DFT results

We ran PBEsol + Landauer transport on zinc at the Σ5 [001](210) symmetrical tilt grain boundary in fcc rhodium (substitutional at Rh site, 6.19 solute atoms/nm²) (remark: the same calculation in r2SCAN missed its lab check on pure metals' clean boundaries; may not be converged) and found that its solute-induced increase in specific grain boundary resistance is 0.396 fΩ m², its specific resistance is 0.713 fΩ m², its mean electron reflection probability is 62.6 % and its Landauer conductance per unit area is 0.8772 ×10¹⁵ S/m². We ran r2SCAN ΔSCF on r2SCAN+rVV10 geometries on a surface Al atom (bonded to 5 O, and to F of the adsorbate; 2.0 Å below the adsorbate-free surface's top heavy atom) beside intact adsorbed SiMe3F on amorphous Al2O3 with 7.2 OH per nm² (coverage 0.90 per nm²) (remark: its lab check passed, but had no case like this; one small patch, and a learned potential made the glass; the surface is metastable, as it has a lower form) and found that its Al 2p3/2 core-level shift with respect to the substrate line is 0.92 eV, its initial-state contribution to the Al 2p3/2 core-level shift relative to the substrate peak is 0.73 eV and its final-state component of the Al 2p3/2 CLS (referenced to the substrate line) is 0.19 eV. We ran HSE06 on r2SCAN geometries on an In atom (neighbours O at 2.13, 2.19, 2.20, 2.20 and 2.27 Å; H at 1.94 Å; nearest metal Zn at 3.15 Å; 1.94 Å from the defect) at an O vacancy holding two H (charge +2; as one H on metal and a hydroxyl; the missing O was bonded to 3 In and 1 Ga; nearest metals In at 2.1 Å, In at 2.2 Å, Ga at 2.3 Å, In at 2.4 Å and Ga at 3.4 Å) in glassy InGaZnO₄ (remark: such values missed their lab check, which had only other elements; a learned potential made the glass) and found that its ¹¹⁵In quadrupolar coupling constant C_Q is -142 MHz and its EFG asymmetry parameter η is 0.20. When an O atom (in C2H3O2; bonded to C, and to Hf of the surface; one of 2 alike) of reacted acetic acid (split into C2H3O2 (on Hf) and H (on O)) on hydroxylated monoclinic HfO2(-111), with 2.3 terminal OH and 2.3 bridging OH per nm² (coverage 0.76 per nm²) is calculated with r2SCAN+rVV10 (remark: other products may be lower), the bonded O–C distance is 1.25 Å, the adsorbate–surface O–Hf bond length is 2.20 Å and the vertical position with respect to the top non-H surface atom prior to adsorption is 0.3 Å.